Simulation summary

NaTl2VBr6 (#148); r2SCAN+U+rVV10; in-plane (ab) electron effective mass: 5.2 m_e; electron effective mass along c: 2.5 m_e
LiCeSb2 (P4/nmm); r2SCAN+rVV10; dNN(Li–Sb): 2.80 Å; dNN(Sb–Sb): 3.07 Å; dNN(Ce–Sb): 3.26 Å